[r²SCAN] ScMnPt4 (F-43m, #216): density of states within about 0.2 eV of the Fermi level = 0.557 states/eV per atom, spin polarisation near the Fermi level = -33.46 %, largest spin moment on one atom = 4.357 μB
[SG4] RuCoNi2Al6 (P3m1, #156): density of states within about 0.2 eV of the Fermi level = 0.588 states/eV per atom
[BEEF-vdW] Ag4Pb (R-3m): density of states within about 0.2 eV of the Fermi level = 0.296 states/eV per atom
[GGA-PBEsol] Nb2GaC MAX phase (P63/mmc), +2.4% uniaxial strain along [11-20], other dimensions held: density of states within about 0.2 eV of the Fermi level = 0.444 states/eV per atom, energy relative to the unstrained cell = 8.219 meV/atom, uniaxial stress, positive in tension = 7.461 GPa
[HSE] Nb8Ti (I4/mmm, #139), (100)-plane biaxial strain: -1.2%: density of states within about 0.2 eV of the Fermi level = 1.174 states/eV per atom, energy relative to the unstrained cell = 4.055 meV/atom, mean in-plane stress, positive in tension = -3.166 GPa
[LDA] Ta2WAl (P4/mmm): density of states within about 0.2 eV of the Fermi level = 0.552 states/eV per atom, mean Fermi velocity = 3.891 10⁵ m/s, shear modulus (Hill average) = 91.49 GPa, Young's modulus (Hill average) = 240.8 GPa, elastic constant C11 = 304.5 GPa, elastic constant C12 = 189.1 GPa
[rMS-RPBEl] Rh2Pt3Cu2 (R3m, #160), at a pressure of 8 GPa: density of states within about 0.2 eV of the Fermi level = 1.176 states/eV per atom
[GGA-PBEsol] TiPdNiAl (P-6m2, #187), in the unit cell of HfPdNiAl: density of states within about 0.2 eV of the Fermi level = 0.782 states/eV per atom
[r²SCAN] TiZr2Rh4Zn (R-3m, #166): density of states within about 0.2 eV of the Fermi level = 0.834 states/eV per atom
[SCAN] IrAgCuAl5 (P3m1, #156): density of states within about 0.2 eV of the Fermi level = 0.317 states/eV per atom
[PBEsol+SOC] Fe2Ir4GaAl (P4/mmm, #123): density of states within about 0.2 eV of the Fermi level = 0.720 states/eV per atom, largest spin moment on one atom = 3.081 μB, largest orbital moment on one atom, in size = 0.071 μB
[LDA] ZrNi2Cu3 (P6/mmm, #191) (remark: doubtful: the average over energy may be far from the value at the Fermi level itself, and can even change the other way): density of states within about 0.2 eV of the Fermi level = 0.580 states/eV per atom
[GGA-PBEsol] Au2AgIn (I4/mmm, #139), in the unit cell of Au2CuIn: density of states within about 0.2 eV of the Fermi level = 0.266 states/eV per atom, mean Fermi velocity = 13.71 10⁵ m/s
[HSE12] PtSn4 (Ccce), -0.5% uniaxial strain along [100]: density of states within about 0.2 eV of the Fermi level = 0.210 states/eV per atom, energy relative to the unstrained cell = 0.300 meV/atom, uniaxial stress, positive in tension = -0.716 GPa
[GGA-PBEsol] Sr2Rh4NiSn3 (P-4m2): density of states within about 0.2 eV of the Fermi level = 0.628 states/eV per atom
[TASK] ruthenia (RuO2) (P4_2/mnm, #136): density of states within about 0.2 eV of the Fermi level = 0.518 states/eV per atom
[optB88-vdW] CrAuPd6 (P4/mmm, #123) (remark: not the ground state): density of states within about 0.2 eV of the Fermi level = 1.396 states/eV per atom, spin polarisation near the Fermi level = 37.88 %, largest spin moment on one atom = 2.722 μB
[PBEsol+SOC] CoPdS2 (P-6m2, #187): density of states within about 0.2 eV of the Fermi level = 0.709 states/eV per atom
[BEEF-vdW] Ti2Fe2Rh2InAl (P-4m2, #115): density of states within about 0.2 eV of the Fermi level = 0.198 states/eV per atom
[r²SCAN] Ni7Co (R-3m, #166), in the unit cell of Fe7Co: density of states within about 0.2 eV of the Fermi level = 1.124 states/eV per atom, spin polarisation near the Fermi level = -71.39 %, largest spin moment on one atom = 2.117 μB
[HSE] YPd2Tl3 (P6/mmm, #191): density of states within about 0.2 eV of the Fermi level = 0.367 states/eV per atom
[GGA-PBEsol] molybdenum diarsenide (MoAs2) (C2/m, #12), (001)-plane biaxial strain: +1.2%: density of states within about 0.2 eV of the Fermi level = 0.379 states/eV per atom, energy relative to the unstrained cell = 4.310 meV/atom, mean in-plane stress, positive in tension = 3.409 GPa
[PBEsol+SOC] VRh (Cmmm), -3% biaxial strain in the (001) plane: density of states within about 0.2 eV of the Fermi level = 0.803 states/eV per atom, mean Fermi velocity = 2.502 10⁵ m/s
[LDA (VWN)] Ni5Ge2Si3 (P2/m, #10): density of states within about 0.2 eV of the Fermi level = 0.407 states/eV per atom